First-principles data

transition-state theory on optB88-vdW//r²SCAN+rVV10 predicts that isopropoxodimethylaluminium adsorbed on bare W(110) (1.13 nm² cell, gas at 10 Pa) (remark: not checked against measurements) has a log10 of the fractional coverage of physisorbed or chemisorbed intact molecules in equilibrium with the gas at 250 °C, not counting reactions of 0.0. DD-PBE0 on HSE06 geometries predicts that interstitial Hf in diamond cubic Si (space group Fd-3m) (charge 0, spin 1, about C3v symmetry, nucleus: Si with 4 Si at 2.31 to 2.46 Å and 1 Hf at 2.52 Å, 2.52 Å from the atom with the most spin, mean of 3 alike) (remark: the ground state is unsure; sensitive to the k-mesh) has a Voronoi atomic spin population ρ of 0.053 electrons. transition-state theory on rev-vdW-DF2//r²SCAN+rVV10 predicts that the reaction N-H* + SiH2(NEt2)2 → N-SiH(NEt2)2* + H2 (first ligand exchange) on β-phase Si₃N₄(0001) at coverages of 6.0 NH₂ nm⁻² and 6.0 NH nm⁻² (cell area 1.50 nm²) (remark: r2SCAN+rVV10 missed its lab check on barriers) has a base-10 log of the elementary-step rate constant, in s⁻¹, from the adsorbed initial state at 100 °C of -5.2, a base-10 log of the elementary-step rate constant, in s⁻¹, from the adsorbed initial state at 200 °C of -1.6, a base-10 log of the elementary-step rate constant, in s⁻¹, from the adsorbed initial state at 300 °C of 0.8 and a base-10 log of the elementary-step rate constant, in s⁻¹, from the adsorbed initial state at 400 °C of 2.4. LAK with a full core hole on r²SCAN geometries predicts that an O atom (neighbours Ga at 1.85 Å (which has 4 O), Zn at 1.87 Å (3 O), Zn at 2.00 Å (5 O)) in amorphous 2:1:1 indium-gallium-zinc oxide (no defects, quench #2, broadening = 1 eV, energy calibrated to expt. ZnO peak) (remark: such values missed their lab check; a learned potential made the glass) has a photon energy at which the O K-edge absorption cross section first reaches 0.25 Mb of 531.58 eV, an absorption-weighted mean photon energy ⟨E⟩ at the O K edge from 528 to 548 eV of 538.46 eV, a 1st peak energy in O K-XANES (of 4 peaks) of 533.7 eV, an O K-edge photoabsorption peak location (no. 2 of 4) of 535.2 eV, a hν at O K-edge XAS peak 3 of 4 of 538.4 eV and an energy position of peak 4 of 4 in the O K-edge X-ray absorption near-edge structure of 541.9 eV.